Computed values

According to PBE+D3(BJ), a 2D form of Sn2GeS2Se4 (remark: doubtful) has an ionization potential of 5.7 eV.